formula & space group & method & remark & result \\
\hline
AgF & P63/mcm & r2SCAN meta-GGA & - & basal-plane hole effective mass 2.8 mₑ; c-axis hole effective mass 18 mₑ \\
Ba₂TbInS₅ & Cmc2₁, No. 36 & r2SCAN+rVV10 & 4f levels left out & calculated direct band gap 2.12 eV \\
C₁₀H₁₂Cl₂CuO₆ & C2/c, No. 15 & r2SCAN+rVV10 & - & mean Bader basin volume V_Bader of Cu 9.1 Å^3; mean Bader basin volume V_Bader of H 6.0 Å^3; mean Bader basin volume V_Bader of C 8.2 Å^3; mean Bader basin volume V_Bader of O 14.7 Å^3; mean Bader basin volume V_Bader of Cl 27.4 Å^3 \\
CaLaC4 & C2/m & r2SCAN meta-GGA & - & B0 76 GPa \\
Ti₆NS₂ & C2/m, No. 12 & r2SCAN meta-GGA & - & CIE L* 79; a* 0.00; b* value 2; chroma C* 2 \\
TaVMo₂ & Pmma, No. 51 & r2SCAN meta-GGA & - & D(EF) 0.66 per eV per atom \\
MgAg2Zn & Imm2 & r2SCAN meta-GGA & - & R(450 nm) 77 %; R(550 nm) 70 %; R(633 nm) 76 %; R(650 nm) 78 % \\
Ni₄AuGa₃ & P4/mmm, No. 123 & r2SCAN meta-GGA & - & ε2 at 0.5 eV excluding the intraband (Drude) term 71; ε2 at 0.75 eV excluding the intraband (Drude) term 38; ε2 at 1 eV excluding the intraband (Drude) term 29; ε2 at 1.25 eV excluding the intraband (Drude) term 22; ε2 at 1.5 eV excluding the intraband (Drude) term 17; ε2 at 2 eV excluding the intraband (Drude) term 13 \\
NdPd₃S₄ & Pm3̄n, No. 223 & r2SCAN meta-GGA & - & Fermi-level DOS projected onto Nd 5d orbitals (per eV per Nd atom) 0.021; Fermi-level DOS projected onto Pd 4d orbitals (per eV per Pd atom) 0.53; Fermi-level DOS projected onto S 3p orbitals (per eV per S atom) 0.32 \\
PuIBrF & R3m, No. 160 & r2SCAN+rVV10 & - & average Pu Bader charge 2.04 e; average I Bader charge -0.57 e; average Br Bader charge -0.65 e; average F Bader charge -0.81 e \\
MoMnP2 & P63/mmc & r2SCAN meta-GGA & - & d ln μ/d ln V of the magnetic moment μ 1.86; bulk modulus 144 GPa \\
Cu3SnF8 & C222 & r2SCAN+U & - & net spin moment 0.08 μB/atom \\
Cu2HfTe3 & C2/m & r2SCAN meta-GGA & - & mean Bader basin volume V_Bader of Cu 15.2 Å^3; mean Bader basin volume V_Bader of Hf 14.8 Å^3; mean Bader basin volume V_Bader of Te 35.1 Å^3 \\
Au₃Zn₂Ga₂ & C2/m, No. 12 & r2SCAN meta-GGA & - & gallium 4p occupation number per atom 2.4; mean energy of the filled gallium 4p states measured from the Fermi level -4.09 eV \\
Cu₄Al & P2₁3, No. 198 & r2SCAN meta-GGA & - & Fermi-level DOS projected onto Cu 3d orbitals (per eV per Cu atom) 0.090; Fermi-level DOS projected onto Al 3p orbitals (per eV per Al atom) 0.44 \\
CrOF₃ & P4₁, No. 76 & HSE06 hybrid DFT & - & max. abs. magnetic moment per Cr atom (within atomic spheres) 0.94 Bohr magnetons; max. abs. magnetic moment per O atom (within atomic spheres) 0.30 Bohr magnetons \\
CaLa₃Y₃Se₈ & R3̄m, No. 166 & r2SCAN+rVV10 & - & absolute value of the nuclear quadrupole coupling constant of lanthanum 8.45 MHz; position of the highest-frequency peak in the lanthanum NQR spectrum 1.70 MHz; yttrium electric field gradient (Vzz) 0.86 ×10²¹ V/m²; EFG asymmetry parameter η at the Y site 0.40 \\
MgPt₅Ge & P4/mmm, No. 123 & r2SCAN meta-GGA & - & ΔEf -0.55 eV/atom \\
SrYPt₂Zn₂ & P3̄m1, No. 164 & r2SCAN meta-GGA & - & mean atomic volume 21.8 Å³ per atom \\
Pb2VF8 & C2/m & r2SCAN+U & - & mean Bader basin volume V_Bader of Pb 21.1 Å^3; mean Bader basin volume V_Bader of V 6.5 Å^3; mean Bader basin volume V_Bader of F 15.4 Å^3 \\
Rb3CeSc2Se6 & C2/m & r2SCAN+rVV10 & - & selenium 4p occupation number per atom 4.9; occupied Se 4p band centre relative to the VBM -2.97 eV \\
Ca₄Sb₃ & Pbam, No. 55 & r2SCAN+rVV10 & - & conduction-band effective mass 0.48 mₑ \\
TaCoP & P2₁/m, No. 11 & r2SCAN meta-GGA & - & mean atomic volume 12.5 Å³ per atom \\
K₂Ag₂GeSe₄ & Fddd, No. 70 & r2SCAN+rVV10 & - & mean Bader basin volume V_Bader of K 22.2 Å^3; mean Bader basin volume V_Bader of Ag 24.1 Å^3; mean Bader basin volume V_Bader of Ge 15.6 Å^3; mean Bader basin volume V_Bader of Se 34.1 Å^3 \\
Nd3BeCrS7 & P63 & r2SCAN meta-GGA & - & mean Bader basin volume V_Bader of Nd 18.9 Å^3; mean Bader basin volume V_Bader of Be 2.0 Å^3; mean Bader basin volume V_Bader of Cr 9.5 Å^3; mean Bader basin volume V_Bader of S 27.0 Å^3 \\
Ba₂AgZn & P4/mmm, No. 123 & r2SCAN meta-GGA & - & unscreened Drude plasma frequency ħω_p 4.71 eV; smallest principal Drude plasma energy ħω_p 4.65 eV; lowest volume plasmon energy Ep 8.57 eV; plasmonic figure of merit −ε′/ε″ at 633 nm 0.23; fraction of incident sunlight absorbed by an opaque specimen 43 %; daylight transmittance of a 10 nm film 46 % \\
La₂In₃Bi₃ & Pmmm, No. 47 & r2SCAN+rVV10 & - & ε2 at 0.5 eV excluding the intraband (Drude) term 111; ε2 at 0.75 eV excluding the intraband (Drude) term 79; ε2 at 1 eV excluding the intraband (Drude) term 51; ε2 at 1.25 eV excluding the intraband (Drude) term 36; ε2 at 1.5 eV excluding the intraband (Drude) term 23; ε2 at 2 eV excluding the intraband (Drude) term 17 \\
Mn₂Pd₃Al & P2/m, No. 10 & r2SCAN meta-GGA & - & plasma energy ħω_p 2.97 eV; square root of the mean-square Fermi velocity 3.68 ×10⁵ m/s; ρ·λ 23.4 ×10⁻¹⁶ Ω m²; lowest free-carrier plasma energy 2.64 eV; plasma frequency along the direction where it is highest 3.32 eV; ρλ product along the best axis 20.8 ×10⁻¹⁶ Ω m² \\
YGa₆Al & P4/mmm, No. 123 & r2SCAN meta-GGA & - & spectral width of the indefinite-permittivity range 0.00 eV; mean ε2 over 800–2500 nm (interband only, no Drude term) 98 \\
La₂YNi₂ & P4/mbm, No. 127 & r2SCAN meta-GGA & - & mean Bader basin volume V_Bader of La 24.8 Å^3; mean Bader basin volume V_Bader of Y 23.3 Å^3; mean Bader basin volume V_Bader of Ni 23.5 Å^3 \\
Ag₆AuSn & P6̄m2, No. 187 & r2SCAN meta-GGA & metallic, and in good metals electrons carry most of the heat & Pugh's ductility index (B/G) 3.56; longitudinal acoustic velocity 3.54 km s⁻¹; shear-wave speed cs 1.60 km s⁻¹; vm 1.81 km s⁻¹; Debye temperature 205 K; theoretical minimum κL 0.55 W m-1 K-1 \\
CsAg₂(SeO₃)₂ & P1̄, No. 2 & r2SCAN shifted to the HSE06 gap & - & calculated energy difference ΔE (absorption onset minus band gap) 0.00 eV; photon energy hν at the 10 per micron onset of direct absorption 0.80 eV; direct optical absorption coefficient α at λ = 589 nm 4.2 per μm; ideal PCE at 0.5 μm absorber thickness (direct transitions only) 25.4 % \\